Relaxed structures from a DFT study of the etch step (*Ge)(*GeH)2GeF + HCl(g) → (*GeH)2GeClF + *GeH (HCl breaking the Ge-Ge back bond) on Ge(110), with one H on each top Ge atom

They can include metastable forms, forms that only their symmetry keeps from distorting, and reference structures, such as a clean host or a free molecule. Many lattices were held, and may come from another functional. Learned potentials proposed many of the starting structures, and made any amorphous part.

A slab (1 Cl, 1 F, 60 Ge and 24 H atoms), relaxed in r2SCAN+rVV10 with the first 24 atoms held:
86
Lattice="11.9997 0 0 0 11.3135 0 0 0 27.5" pbc="T T F"
H 2 0.518 6
H 6 0.518 6
H 10 0.518 6
H 0 3.724 6
H 4 3.724 6
H 8 3.724 6
H 2 6.175 6
H 6 6.175 6
H 10 6.175 6
H 0 9.381 6
H 4 9.381 6
H 8 9.381 6
Ge 2 1.414 7.253
Ge 6 1.414 7.253
Ge 10 1.414 7.253
Ge 0 2.828 7.253
Ge 4 2.828 7.253
Ge 8 2.828 7.253
Ge 2 7.071 7.253
Ge 6 7.071 7.253
Ge 10 7.071 7.253
Ge 0 8.485 7.253
Ge 4 8.485 7.253
Ge 8 8.485 7.253
Ge 1.999 0 9.238
Ge 10 0 9.238
Ge 0 4.244 9.236
Ge 4.001 4.246 9.237
Ge 7.999 4.246 9.237
Ge 1.999 5.656 9.238
Ge 6 5.658 9.241
Ge 10 5.656 9.238
Ge 0 9.898 9.24
Ge 3.998 9.899 9.235
Ge 8.002 9.898 9.236
Ge 6 11.309 9.231
Ge 1.999 1.414 11.234
Ge 5.999 1.416 11.219
Ge 10 1.414 11.234
Ge 0 2.832 11.233
Ge 4 2.834 11.236
Ge 7.999 2.834 11.236
Ge 1.999 7.061 11.238
Ge 6 7.061 11.245
Ge 10 7.061 11.237
Ge 0 8.481 11.234
Ge 3.999 8.479 11.227
Ge 8 8.479 11.229
Ge 0 4.234 13.239
Ge 4.004 4.245 13.241
Ge 7.996 4.245 13.241
Ge 1.997 5.655 13.242
Ge 10.003 5.655 13.241
Ge 0.001 9.891 13.234
Ge 3.992 9.883 13.227
Ge 8.008 9.884 13.228
Ge 2.001 11.309 13.226
Ge 6 11.285 13.195
Ge 10 11.309 13.226
Ge 6 5.676 13.269
Ge 6.001 1.472 15.115
Ge 1.99 1.403 15.218
Ge 10.012 1.402 15.219
Ge 0.001 2.803 15.217
Ge 3.971 2.813 15.227
Ge 8.031 2.812 15.227
Ge 2.001 7.084 15.218
Ge 9.998 7.085 15.217
Ge 0 8.467 15.215
Ge 3.988 8.486 15.224
Ge 8.01 8.487 15.224
Ge 5.999 7.116 15.254
H 3.939 9.423 16.449
F 6.004 0.378 16.549
H 1.997 0.499 16.474
H 10.006 0.497 16.474
H 0 3.699 16.48
H 4.003 3.708 16.488
H 7.996 3.708 16.488
H 2.001 6.177 16.472
H 5.998 6.201 16.502
H 9.998 6.177 16.471
H 0 9.377 16.468
H 8.058 9.422 16.451
H 5.997 10.402 17.82
Cl 5.99 9.458 18.706

A slab (1 Cl, 1 F, 60 Ge and 24 H atoms), relaxed in r2SCAN+rVV10 with the first 24 atoms held:
86
Lattice="11.9997 0 0 0 11.3135 0 0 0 27.5" pbc="T T F"
H 2 0.518 6
H 6 0.518 6
H 10 0.518 6
H 0 3.724 6
H 4 3.724 6
H 8 3.724 6
H 2 6.175 6
H 6 6.175 6
H 10 6.175 6
H 0 9.381 6
H 4 9.381 6
H 8 9.381 6
Ge 2 1.414 7.253
Ge 6 1.414 7.253
Ge 10 1.414 7.253
Ge 0 2.828 7.253
Ge 4 2.828 7.253
Ge 8 2.828 7.253
Ge 2 7.071 7.253
Ge 6 7.071 7.253
Ge 10 7.071 7.253
Ge 0 8.485 7.253
Ge 4 8.485 7.253
Ge 8 8.485 7.253
Ge 1.999 0 9.239
Ge 10 0.001 9.239
Ge 3.997 4.246 9.236
Ge 8 4.245 9.236
Ge 11.998 4.244 9.236
Ge 1.997 5.659 9.238
Ge 5.999 5.656 9.239
Ge 10 5.658 9.238
Ge -0.001 9.9 9.238
Ge 3.998 9.898 9.238
Ge 8.003 9.899 9.238
Ge 6.001 11.307 9.227
Ge 2 1.411 11.236
Ge 6.001 1.416 11.212
Ge 10.001 1.412 11.237
Ge 0.001 2.831 11.234
Ge 3.999 2.83 11.232
Ge 8.002 2.831 11.233
Ge 1.998 7.067 11.235
Ge 6 7.064 11.239
Ge 10.001 7.065 11.237
Ge -0.001 8.487 11.235
Ge 3.999 8.483 11.235
Ge 8.001 8.483 11.234
Ge 1.999 -0.001 13.236
Ge 10.001 0 13.236
Ge 0.002 4.237 13.239
Ge 4.002 4.24 13.233
Ge 8 4.24 13.236
Ge 1.999 5.658 13.236
Ge 6.001 5.661 13.247
Ge 10.003 5.658 13.24
Ge 0 9.892 13.242
Ge 3.994 9.888 13.24
Ge 8.008 9.889 13.237
Ge 6 11.289 13.186
Ge 6.001 1.477 15.096
Ge 1.994 1.414 15.225
Ge 10.011 1.414 15.226
Ge 0.002 2.812 15.222
Ge 3.974 2.823 15.228
Ge 8.028 2.821 15.232
Ge 2.006 7.08 15.219
Ge 6.001 7.088 15.228
Ge 9.996 7.082 15.222
Ge 0.001 8.462 15.22
Ge 4.001 8.474 15.23
Ge 8 8.477 15.228
F 6.001 0.327 16.496
H 1.995 0.507 16.479
H 10.011 0.503 16.478
H 0.002 3.716 16.478
H 4.012 3.729 16.477
H 7.985 3.723 16.487
H 2.003 6.165 16.468
H 6.002 6.173 16.477
H 10 6.167 16.472
H 0.004 9.371 16.473
H 3.991 9.388 16.477
H 8.007 9.391 16.475
H 5.92 1.243 17.99
Cl 5.862 2.185 18.885

A slab (1 Cl, 1 F, 60 Ge and 24 H atoms), relaxed in r2SCAN+rVV10 with the first 24 atoms held:
86
Lattice="11.9997 0 0 0 11.3135 0 0 0 27.5" pbc="T T F"
H 2 0.518 6
H 6 0.518 6
H 10 0.518 6
H 0 3.724 6
H 4 3.724 6
H 8 3.724 6
H 2 6.175 6
H 6 6.175 6
H 10 6.175 6
H 0 9.381 6
H 4 9.381 6
H 8 9.381 6
Ge 2 1.414 7.253
Ge 6 1.414 7.253
Ge 10 1.414 7.253
Ge 0 2.828 7.253
Ge 4 2.828 7.253
Ge 8 2.828 7.253
Ge 2 7.071 7.253
Ge 6 7.071 7.253
Ge 10 7.071 7.253
Ge 0 8.485 7.253
Ge 4 8.485 7.253
Ge 8 8.485 7.253
Ge 2.003 0.001 9.239
Ge 10 0.001 9.238
Ge -0.001 4.243 9.237
Ge 3.996 4.243 9.242
Ge 8 4.242 9.242
Ge 1.997 5.659 9.239
Ge 5.998 5.654 9.237
Ge 10 5.657 9.239
Ge 0.001 9.903 9.235
Ge 3.997 9.894 9.241
Ge 8.004 9.896 9.238
Ge 6 11.303 9.221
Ge 2.004 1.412 11.239
Ge 6.002 1.407 11.199
Ge 10.002 1.411 11.237
Ge 0.003 2.83 11.238
Ge 4.005 2.825 11.241
Ge 8.001 2.823 11.239
Ge 1.993 7.067 11.239
Ge 6.001 7.065 11.233
Ge 10.006 7.066 11.238
Ge 0 8.495 11.235
Ge 3.998 8.479 11.241
Ge 8.003 8.481 11.236
Ge 6.002 11.268 13.146
Ge 0.003 4.223 13.25
Ge 4.012 4.245 13.237
Ge 7.994 4.243 13.234
Ge 1.998 5.651 13.237
Ge 6.004 5.672 13.245
Ge 10.007 5.652 13.236
Ge 0.001 9.908 13.237
Ge 4 9.879 13.248
Ge 8.004 9.878 13.244
Ge 2.016 11.309 13.234
Ge 9.987 11.31 13.232
H 6.003 0.914 14.355
Ge 2.017 1.39 15.232
Ge 9.985 1.39 15.232
Ge 0.002 2.771 15.222
Ge 1.998 7.086 15.213
Ge 6.004 7.08 15.238
Ge 10.011 7.085 15.214
Ge 0.005 8.478 15.206
Ge 4.002 8.463 15.237
Ge 8.007 8.463 15.234
Ge 3.835 3.01 15.342
Ge 8.167 3.01 15.341
Ge 6.001 2.401 16.333
H 3.373 4.077 16.369
H 8.629 4.079 16.366
H 2.026 0.489 16.488
H 9.974 0.488 16.488
H 0.002 3.673 16.481
H 6.004 6.149 16.475
H 1.969 6.195 16.478
H 10.039 6.194 16.478
H 0.004 9.38 16.465
H 3.98 9.371 16.487
H 8.027 9.373 16.482
Cl 6.002 0.382 17.154
F 6.004 3.373 17.8
